Computed values

Q: What does DFT-r2SCAN give for Rb₄Cu₃AuO₈ (Cm, monoclinic) (remark: doubtful: two programs disagree under PBEsol)?
A: The computed band gap is 1.05 eV.

Task: estimate the vdW-DF2 result for a (110) slab of plumbic oxide (about 9 Å thick, with S for the outermost O).
Answer: computed band gap 0.56 eV

Q: What does DFT-PBEsol give for Ti substituting for Ta in SrTa2Nb2O6 (P4/mmm) (1 in 6) (remark: doubtful: it relaxed to a cell whose proportions differ from the given one's by over 8%)?
A: The density of states within about 0.4 eV of the Fermi level is 0.255 states/eV per atom.

Task: estimate the MACE-MPA-0 (machine-learned potential) result for the (10-11) surface of Au4InGa2 (R-3m) (10.9 Å film).
Answer: surface energy 0.42 J/m²

Task: estimate the DFT-r2SCAN result for the (010) face of Au₄Cu₅Zn (C2/m, monoclinic) (7.7 Å film).
Answer: computed band gap 0.00 eV

Task: estimate the r²SCAN+D3(BJ) result for a neutral scandium self-interstitial in ScHf₃Te₈ (C2/m, monoclinic) (24-atom cell).
Answer: density of states within about 0.4 eV of the Fermi level 0.234 states/eV per atom

Task: estimate the r²SCAN+SOC result for a neutral Mg-on-Zn antisite in Ba3Mg4Zn4 (I-42m) (33-atom cell, from the pure elements) (remark: doubtful: it includes the strain energy of another functional's geometry).
Answer: formation energy 0.37 eV

Q: What does DFT-r2SCAN give for a neutral vacancy on the aluminum sublattice in LaZn₂Al₂ (I4/mmm, tetragonal) (25-atom cell, from the pure elements) (remark: doubtful: it includes the strain energy of another functional's geometry)?
A: The formation energy is 1.90 eV.

Task: estimate the DFT-r2SCAN result for gallium at the copper position in infinite-layer SrCuO₂ (P4/mmm, tetragonal) (1 in 8).
Answer: density of states within about 0.4 eV of the Fermi level 0.153 states/eV per atom

Q: What does TM give for SrPtTeO₆ (P312, trigonal)?
A: The mean electron effective mass is 2.62 electron masses.

Q: What does DFT-PBEsol give for Hf9Zr13Ta2N24 (P3) (far pair)?
A: The density of states within about 0.4 eV of the Fermi level is 0.271 states/eV per atom.

Task: estimate the PET-OMAD-S (machine-learned potential) result for Cd₄Ge₄As₇P (R3m, rhombohedral).
Answer: highest zone-centre vibration of the computed cell 363.0 cm⁻¹ and energy of mixing from CdGeP2 and CdGeAs2 in the Cm structure -11.10 meV/atom

Task: estimate the DFT-HSE06 result for SrCa₂Zn₂ (P4/mbm, tetragonal).
Answer: density of states within about 0.4 eV of the Fermi level 0.614 states/eV per atom

Q: What does DFT-r2SCAN give for MgYPd₂ (P4/mmm, tetragonal)?
A: The lattice constant a is 3.383 Å and the lattice constant c is 6.530 Å.

Task: estimate the DFT-HSE06 result for Ca₂TiGeO₆ (I4/m, tetragonal).
Answer: computed band gap 4.65 eV

Q: What does DFT-HSE06 give for the (001) face of Ir₂In₅ (C2/c, monoclinic) (7.6 Å film) (remark: doubtful: it includes the strain energy of another functional's geometry)?
A: The surface energy is 0.95 J/m².